Calculated properties

We ran vdW-DF-cx on MoRu2Ni in P-6m2 (3 GPa) and found that its density of states within about 0.2 eV of the Fermi energy is 1.315 states/eV per atom and its average Fermi velocity is 3.102 10⁵ m/s.

We ran WC on YZn3Ru2 in Cmmm and found that its density of states within about 0.2 eV of the Fermi energy is 0.690 states/eV per atom.

We ran DFT-LDA on MgCu5 in Cmmm and found that its density of states within about 0.2 eV of the Fermi energy is 0.301 states/eV per atom.

We ran HSE on La2Ag3NiAl2 in P3m1 and found that its density of states within about 0.2 eV of the Fermi energy is 0.518 states/eV per atom.